With RPBE ΔSCF on r²SCAN+rVV10 geometries, we obtain for a C atom (bonded to 3 H and C; one of 6 alike) of gaseous triisopropylaluminium (Al(iPr)3) (free molecule) (remark: its lab check passed, but lacked some of these elements) a C 1s binding energy (referenced to the vacuum level, calibrated to one measured line) of 290.14 eV and a carbon 1s core-electron binding energy shift (ΔCEBE) from C bonded to 4 H in gaseous CH4 of -0.70 eV.

Calculations on Sb substituting for Mo (Sb_Mo) in hexagonal molybdenum ditelluride with DD-RSH-CAM yield a nearest-neighbour Sb–Te distance, charge state -2 of 2.86 angstrom and a Sb displacement from the ideal lattice site, charge state -2 of 0.44 angstrom.

Calculations on the decomposition of surface-bound SiH2Cl to surface-bound SiH2 and chlorine adatom on Mo(110) with harmonic transition-state theory on RPBE//rev-vdW-DF2 (remark: the saddle is mainly another motion than the bond's breaking) yield a log10 of the forward rate coefficient in s⁻¹ at 200 °C of 6.7, a log10 of the forward rate coefficient in s⁻¹ at 300 °C of 7.7, a log10 of the forward rate coefficient in s⁻¹ at 400 °C of 8.4 and a 300 °C reverse rate constant per site at unit coverages, log10(k/s⁻¹) of 2.0.

Calculations on the reaction CH2CO* → CH2* + CO* on Ru(10-11) with r²SCAN+rVV10//rev-vdW-DF2 (remark: the same calculation in rev-vdW-DF2 missed its lab check; the saddle is mainly another motion than the bond's breaking) yield a transition-state energy relative to the adsorbed reactant of 0.91 eV and a transition-state energy referenced to the vapor-phase reactant of -1.97 eV.

Calculations on the aqueous cleavage of the Si-O bond of Si(OCH3)2(CH2OC(O)(C(CH3)(=CH2)))-OCH3 by OH⁻ (3 further explicit waters, etchant at 1 mol/L, associative path) with LC-ωPBE-D3(BJ)/SMD//B3LYP-D4 (remark: this method missed its lab check) yield a ΔG of the reactant complex vs. separated reactants (25 °C) of 35.4 kJ/mol, a relative Gibbs energy of TS1 (Si-O formation, 25 °C, separated reactants taken as zero) of 63.1 kJ/mol, a ΔG(separated reactants → intermediate adduct) at 25 °C of 14.0 kJ/mol, a ΔG‡ of TS2 (Si–O scission with 2 H transfers, 25 °C) measured from the separated reactants of 45.5 kJ/mol and a G_rel of the product complex (25 °C, reference: infinitely separated reactants) of -16.3 kJ/mol.

Calculations on one Fe atom on suspended single-layer 1H-WS2 with two adjacent S2 double vacancies, each an empty column with rev-vdW-DF2 on r²SCAN+rVV10 geometries (remark: not checked against measurements; assumes that the spin changes freely) yield a trans-sheet penetration energy barrier measured from the as-landed position of 1.77 eV.

Calculations on O* on Si-precovered, Co/Si-terminated CoSi(100) (15.4 Si*/nm²) (supercell area of 1.17 nm²) with rev-vdW-DF2 yield a shortest O–Si bond length between adsorbate and surface of 1.70 angstrom.

Calculations on a slab model of the antipolar orthorhombic Pbca HfO2 (100) surface (free-standing, 12 cation layers) (indexing cell: 10.0 × 5.2 × 5.0 Å, adsorbates: none) with one-shot HSE06 on r²SCAN+rVV10 orbitals and geometries (remark: this method missed its lab check; the k-mesh can miss a band edge) yield an ionization energy (IE) from the bulk VBM to the mean vacuum level of the two faces of 8.69 eV.

With HSE06 (partly with r²SCAN force constants) + T-matrix and Boltzmann transport, we obtain for Sn substituting for In (Sn_In) in bixbyite indium(III) oxide (Ia-3) (In site with S6 symmetry, charge state +1, free-carrier scattering neglected, defect concentration 1 × 10²⁰ cm⁻³) (remark: the same calculation in r2SCAN missed its lab check on dopants that give free carriers) a lattice thermal conductivity κL at 300 K in the mass-only approximation for defect scattering of 12.8 W m⁻¹ K⁻¹.

Calculations on Ca substituting for Si (Ca_Si) in zinc-blende GeSi (F-43m) with DD-RSH-CAM yield a highest stable charge state of 1 e and a minimum stable charge state of -2 e.

Calculations on a C dangling bond (backed by three Si) with added F near the interface of nitrided SiO2 on the polar faces of 4H-SiC (1.0 Å into the 4H-SiC from interface 2, the C face, (000-1), of 4H-SiC against nitrided SiO2) with HSE06 (remark: one site in one model; the site was built around H, so may be tight; a lower structure may be missing; not checked against measurements) yield a binding energy Eb referenced to an isolated F atom, positive for a bound state, with the defect charge unchanged at 0 of 3.57 eV, a F binding energy EB w.r.t. the free atom in the p-type limit (EF at the VBM of 4H-SiC, positive means bound) of 3.57 eV, a binding energy relative to an isolated F atom with the Fermi level at midgap of 4H-SiC (positive = bound) of 3.57 eV and a F removal energy referenced to the free atom at EF = Ev + Eg of 4H-SiC (positive if bound) of 2.15 eV.

With rev-vdW-DF2//r²SCAN+rVV10, we obtain for the reaction Al* + F* + HCl(g) → AlCl* + HF(g) at a top Al atom (originally bonded to 2 O and 2 F) on non-crystalline Al2O3 with 7.2 F atoms per square nanometre (1.11 nm² supercell) (remark: not checked against measurements; one patch of a glass that a learned potential made; the surface is metastable, as it has a lower form) a reaction energy of ligand uptake of 0.24 eV.

With transition-state theory on rev-vdW-DF2//r²SCAN+rVV10, we obtain for the etch step (*N)2SiF2 + HF(g) → (*N)SiF3 + *NH (HF breaking the Si-N back bond; once the site has reacted with 1 HF) on non-crystalline Si3N4 with surface concentrations [NH2] = 4.3 nm⁻² and [NH] = 4.3 nm⁻² (fourfold-coordinated Si, initially 1.59/1.61 Å from its F neighbors and 1.73/1.75 Å from its N neighbors, 1.73 Å bond dissociates, 1.16 nm² simulation cell) (remark: r2SCAN+rVV10 missed its lab check on barriers; its edge-sharing tetrahedra may be unusually reactive; one patch of a glass that a learned potential made; one site of one small amorphous model; the surface is metastable, as it has a lower form) a log₁₀ of the barrier-crossing rate (s⁻¹ per free site) from the gas phase at 25 °C and 1 Torr of -9.9, a log₁₀ of the barrier-crossing rate (s⁻¹ per free site) from the gas phase at 250 °C and 1 Torr of -4.6, a log₁₀ of the barrier-crossing rate (s⁻¹ per free site) from the gas phase at 600 °C and 1 Torr of -1.8, a log10 of the rate constant in s⁻¹ for reaction from the adsorbed state at 25 °C of -6.5, a log10 of the rate constant in s⁻¹ for reaction from the adsorbed state at 250 °C of 1.6 and a log10 of the rate constant in s⁻¹ for reaction from the adsorbed state at 600 °C of 5.9.

Calculations on the gas-phase dissociative ionization e⁻ + InMe2(tBu) → InMe2⁺ + tBu + 2 e⁻ with ωB97M-V//ωB97X-D3(BJ) (remark: not checked against measurements) yield a 0 K thermochemical threshold energy of 8.02 eV.

Calculations on Al on Cu's site in Cu3Al (Pmmn) (the 4e Cu site, with the a axis shorter than b) with RPBE + dilute-defect thermodynamics (remark: not checked against measurements) yield a low-T effective defect formation energy, E_f^eff, for the on-stoichiometry crystal of 0.33 eV.

Calculations on F at the Σ5 (310)[001] symmetric tilt grain boundary in fcc Ir (most stable site, one solute atom per 0.94 nm²) with r²SCAN yield a minimum F-Ir distance from the solute of 2.25 angstrom, a Bader charge of the F solute of -0.66 e and a Voronoi volume VV of solute F of 17.0 Å³.

With HSE06, we obtain for Zn on Ga's site in wurtzite GaN (P63mc) (in its lowest form at each charge) (remark: not checked against measurements) an acceptor level (0/−1) above Ev of 0.38 eV, a d(ET − EV)/dp, 0/-1 level of -1 meV/GPa and a rate of change with pressure of EC − ET for the (0/-1) level of 40 meV/GPa. As measured, GaN (P63mc) has a defect level above the valence band of 0.65 eV (for Zn, acceptor, one of several Zn levels).

With PBE0-D3(BJ)/SMD//B3LYP-D4 with no outer waters, we obtain for the ligand substitution [Ni(H2O)6]²⁺ + C3H10N2 ⇄ [Ni(C3H10N2)(H2O)4]²⁺ + 2 H2O in aqueous medium (ligand, in any protonation state: 1,3-diaminopropane) (remark: the same calculation in ωB97M-V/SMD missed its lab check; the method's mean absolute error on like measurements is 8.8 log units) a base-10 logarithm of the binding constant K at 25 °C of 15.0.

Calculations on the first transition state in the aqueous cleavage of the Mo-O bond of MoO2(OH)-OMoO2OH (a cluster model of MoO3) by acetic acid (3 further explicit waters, etchant at 1 mol/L, a path on which the metal first binds the new group; at this point: Mo-O forms and H transfer) with B3LYP-D4/C-PCM yield a Mo(central)–O(leaving) bond length of 1.902 angstrom, a magnitude of the unstable-mode frequency of 607 cm-1, a forming Mo–O bond distance of 2.579 angstrom and a bond angle between the attacking and departing groups of 75 deg.

With PBEsol on HSE06 geometries, we obtain for a Mg–B defect pair (Mg_Si–B_Si) in α-quartz silica (charge -2, spin 1/2, about C1 symmetry, nucleus: Mg with 4 O at 1.87 to 2.00 Å, part of the defect, 2.0 Å from the atom with the most spin) an e²qQ/h for ²⁵Mg of 8.46 MHz and an integrated spin magnetization in the atom's Voronoi volume of -0.002 electrons.

Calculations on an O–O defect pair (O_i–O_i) in baddeleyite (zirconium dioxide) (charge +1, spin 1/2, about C1 symmetry, nucleus: Zr with 8 O at 2.05 to 2.83 Å, 2.83 Å from the atom with the most spin) with DD-PBE0 on HSE06 geometries (remark: the isotropic part lacks core polarization) yield a ⁹¹Zr anisotropic hyperfine coupling constant b (A∥ = a + 2b) of -2.53 MHz.

Calculations on gaseous MoCl5(NHtBu)⁺ (doublet, rearranged, cation of: (tert-butylamido)pentachloromolybdenum) with ωB97X-D3(BJ) (remark: the ion is at best metastable) yield a Mo Hirshfeld charge of 0.67 e, a least positive Hirshfeld partial charge among the chlorine atoms of -0.11 e, a Hirshfeld charge of the most positive chlorine atom of 0.18 e, an integrated spin density on the Mo atom (Hirshfeld partitioning) of 0.79, a min. Hirshfeld spin on one Cl atom of -0.01 and a highest Hirshfeld-partitioned spin population at a single Cl center of 0.08.

With HSE06 on r²SCAN geometries, we obtain for a Zn atom (bonded to 4 O at 1.92 to 2.01 Å) in InGaZnO4 (amorphous) (defect-free, melt-quenched sample 3) (remark: such values missed their lab check; a learned potential made the glass) a QCC C_Q for Zn-67 of 29.6 MHz.

With PBEsol, we obtain for the Si vacancy on the Si/Ti-terminated (001) surface of C49 TiSi2 (unreconstructed surface) (remark: the same calculation in r2SCAN missed its lab check on pure metals' adatoms; this ideal face wouldn't be stable in equilibrium) a hopping barrier along [100] of 1.03 eV, a total activation energy of diffusion (E_form + E_mig) in the [100] direction, stoichiometric crystal at 300 °C of 2.01 eV, a migration barrier along [100] relative to the lowest metastable state on the path of 0.78 eV, a migration energy perpendicular to [100] of 2.31 eV and an activation energy Q for diffusion transverse to [100], formation plus migration, at exact stoichiometry and 300 °C of 3.29 eV.

Calculations on CH4* → CH3* + H* on Rh(111) precovered with 4.0 CH/nm² (supercell area of 1.01 nm²) with harmonic transition-state theory on r²SCAN+rVV10//rev-vdW-DF2 (remark: the same calculation in rev-vdW-DF2 missed its lab check on clean surfaces' barriers; the slab's lower magnetic state isn't used) yield a log10 of the forward rate coefficient in s⁻¹ at 200 °C of 5.8, a log10 of the forward rate coefficient in s⁻¹ at 300 °C of 6.7, a log10 of the forward rate coefficient in s⁻¹ at 400 °C of 7.3, a 300 °C reverse rate constant per site at unit coverages, log10(k/s⁻¹) of 8.1 and a log10 of the reactive uptake coefficient at 300 °C, excluding site blocking by the layer of -4.0.

With LAK on r²SCAN geometries, we obtain for an O atom (bonded to 3 In; to 4 In without the defect; 3.24 Å from the defect) at an O vacancy holding one H (charge -1; as H on metal; the missing O was bonded to 3 In and 1 Ga; nearest metals Ga at 1.3 Å, In at 1.7 Å, In at 2.6 Å, In at 2.6 Å and In at 3.7 Å) in amorphous ternary oxide containing indium and gallium in a mole ratio of 3 to 1 (remark: such values missed their lab check; a learned potential made the glass; metals trap two of the electrons, and in HSE06 such forms are almost never as stable as charge +1) a ¹⁷O quadrupolar coupling constant C_Q of 5.03 MHz.

Calculations on gaseous XeF4⁺ (doublet, cation of: xenon tetrafluoride) with ωB97X-D3(BJ) yield a ZPE of 0.227 eV, a lowest harmonic vibrational frequency of 138 cm-1 and a maximum harmonic wavenumber ν̃_max of 646 cm-1.

With ωB97X-D3(BJ), we obtain for gaseous MgCpBr (name: bromo(cyclopentadienyl)magnesium) a ZPE of 2.328 eV.

Calculations on HfI4 on TiN(111) covered by a full layer of O at the positions the next N atoms would take (coverage 1.08 per nm², reacted: split into HfI3 (on O and Ti) and I (on Ti), 1 Hf-I bond opened) with r²SCAN+rVV10 (remark: not checked against measurements; an idealized termination; other products may be lower) yield a reactive adsorption energy relative to the gas-phase molecule (negative = exothermic) of -1.78 eV.

Calculations on Si–O bond scission in aqueous Si(OSiH3)F2-OSiH3, a molecular model of SiO2, by H2O with the aid of H2SO4 (3 additional explicit water molecules, 1 M preassociated etchant, associative pathway) with ωB97M-V/SMD//B3LYP-D4 (remark: this method missed its lab check) yield a G_rel of the product complex (25 °C, reference: infinitely separated reactants) of 46.0 kJ/mol.

Calculations on the reaction SiH4(g) → SiH3* + H* (dissociative adsorption) at the two atoms of one dimer (bare Si and bare Si) on clean Si(001)-(2×1) with one Sn substituted at the closest like top-layer site that is not bonded to the reaction site (2.36 nm² supercell) with r²SCAN+rVV10 yield a zero-point vibrational contribution to the activation energy out of the adsorbed precursor state of -0.02 eV, a ZPE contribution to the saddle-point energy relative to the separated reactants of 0.02 eV, a change in zero-point energy on adsorption, before reaction of 0.04 eV and a change in zero-point energy from the separated reactants to the product of 0.06 eV.

Calculations on a Si dangling bond (backed by two Ge and one Si) with Sb in place of the Si near the interface of HfO2/SiO2 on Si0.75Ge0.25(001) strained to Si (interface 4: lower (001) face of Si0.75Ge0.25 abutting SiO2, 0.6 Å into Si0.75Ge0.25) with HSE06 (remark: one site in one model) yield a total spin moment in charge state 0 of 0.00 Bohr magnetons, a closest-neighbor bond length of the Sb atom, to Ge, charge state 0 of 2.593 angstrom and a net atomic charge on the Sb atom from IAO population analysis, charge state 0 of 0.07 e.